Calculated properties

We ran r2SCAN+rVV10//rev-vdW-DF2 on NH3* → NH2* + H* on Mo(321) already carrying 9.0 × 10¹⁴ C adatoms/cm² (slab cell with a surface area of 1.11 nm²) (remark: the same calculation in rev-vdW-DF2 missed its lab check on clean surfaces' barriers; the surface itself rearranges; the layer rearranges into a higher form than its reference, and a lower one may exist; the search may have missed a lower arrangement of the layer; may include a further rebuilding of the surface) and found that its reverse activation energy relative to the separately adsorbed products is 1.69 eV.

When H2* → 2 H* on Cp-precovered Rh(111) (1.3 Cp/nm²) (slab cell with a surface area of 1.57 nm²) is calculated with rev-vdW-DF2 (remark: this method missed its lab check on clean surfaces' barriers), the reverse activation energy relative to the separately adsorbed products is 0.65 eV and the saddle-point energy with respect to the gaseous reactant is -0.40 eV.

When NH2 dissociation to NH + H on Ru(0001) with 9.8 preadsorbed NH per nm² (slab cell with a surface area of 1.02 nm²) is calculated with optB88-vdW//rev-vdW-DF2 (remark: the same calculation in rev-vdW-DF2 missed its lab check on clean surfaces' barriers; the barrier may be too high, as the path starts above the reactants' lowest state), the reverse activation energy relative to the separately adsorbed products is 1.07 eV and the change in apparent activation energy relative to the clean surface, both measured from the gas phase is 1.27 eV.

We ran r2SCAN+rVV10//rev-vdW-DF2 on SiF3CH3* dissociation to SiF2CH3* + F* over F-precovered (14.5 nm⁻²), Si-terminated tetragonal MoSi2(112) (slab cell with a surface area of 1.24 nm²) (remark: the same calculation in rev-vdW-DF2 missed its lab check on clean surfaces' barriers; the surface itself rearranges; the layer rearranges into a higher form than its reference, and a lower one may exist; an adsorbed state may be short-lived; the layer has a lower arrangement that the search missed; counts from the reactant's rearranged layer; the top may be too high, as its layer is in a higher form than the reactant's; may include a further rebuilding of the surface) and found that its reverse activation energy relative to the separately adsorbed products is 1.54 eV.

When the reaction Co(tmeda)Cl* → CoCl* + tmeda* on Co/Si-terminated CoSi(100) precovered with 15.4 Si per nm² (1.56 nm² cell, tmeda: tetramethylethylenediamine) is calculated with RPBE//rev-vdW-DF2 (remark: the surface itself rearranges; the layer rearranges into a higher form than its reference, and a lower one may exist; an adsorbed state may be short-lived; the saddle has no imaginary mode on a rigid slab; the layer is metastable; a lower path, on which other bonds change too, may exist; DFT didn't follow the whole path; the saddle is mainly another motion than the bond's breaking), the reverse activation energy relative to the separately adsorbed products is 0.41 eV.

When CHC(CH)N* → CHCCH* + N* on Si-terminated CoSi2(111) with 16.1 Si/nm² preadsorbed (slab cell with a surface area of 1.12 nm²) is calculated with r2SCAN+rVV10//rev-vdW-DF2 (remark: the same calculation in rev-vdW-DF2 missed its lab check on clean surfaces' barriers; the surface itself rearranges; the products may have a lower form, or attract), the reverse activation energy relative to the separately adsorbed products is 1.29 eV.

We ran RPBE//rev-vdW-DF2 on Si2H6* → SiH3SiH2* + H* on Ir(111) already carrying 7.8 × 10¹⁴ Si adatoms/cm² (slab cell with a surface area of 1.03 nm²) and found that its reverse activation energy relative to the separately adsorbed products is 1.38 eV and its saddle-point energy with respect to the gaseous reactant is 0.56 eV.

We ran r2SCAN+rVV10//rev-vdW-DF2 on the reaction HCl* + O* → OH* + Cl* on Al-terminated θ-CuAl2(001) precovered with 13.7 O per nm² (slab cell with a surface area of 1.46 nm²) (remark: the same calculation in rev-vdW-DF2 missed its lab check on clean surfaces' barriers; the surface itself rearranges; the layer rearranges into a lower form than its reference; the layer has a lower arrangement that the search missed; the layer rearranges into a higher form than its reference, and a lower one may exist; may include a further rebuilding of the surface; the path may rise further; only an estimate, as no saddle converged) and found that its reverse activation energy relative to the separately adsorbed products is 2.41 eV.

When the reaction Ni(CH2CHCH2)(Cp)* → Ni(cyclo[CCHCHCHCH])(CH2CHCH2)* + H* on Al/Ni-terminated NiAl(110) precovered with 3.2 I per nm² (slab cell with a surface area of 0.94 nm²) is calculated with r2SCAN+rVV10//rev-vdW-DF2 (remark: the same calculation in rev-vdW-DF2 missed its lab check on clean surfaces' barriers; the layer rearranges into a higher form than its reference, and a lower one may exist), the reverse activation energy relative to the separately adsorbed products is 1.53 eV.

We ran RPBE//rev-vdW-DF2 on the reaction SiH4* → SiH3* + H* on Ni/Si-terminated NiSi(111) precovered with 1.9 acac per nm² (1.54 nm² cell, acac: acetylacetonate) and found that its reverse activation energy relative to the separately adsorbed products is 1.33 eV and its saddle-point energy with respect to the gaseous reactant is 0.57 eV.

When the reaction SiH4* + Cl* → SiH3* + HCl* on Si-terminated C54-TiSi2(111) precovered with 10.3 Cl per nm² (slab cell with a surface area of 1.36 nm²) is calculated with rev-vdW-DF2 (remark: this method missed its lab check on clean surfaces' barriers; the surface itself rearranges; the layer rearranges into a lower form than its reference; an adsorbed state may be short-lived; the layer has a lower arrangement that the search missed; the layer rearranges into a higher form than its reference, and a lower one may exist; may include a further rebuilding of the surface; a lower path may have been missed; only an estimate, as no saddle converged), the reverse activation energy relative to the separately adsorbed products is 1.44 eV.